First-principles data

Compound  Symmetry  Method  Formation energy [eV per atom]  lab value
SrB4O7  Pmn2_1, orthorhombic  BLYP  -2.67  formation enthalpy = -3332.6 kJ/mol (orthorhombic, 298 K)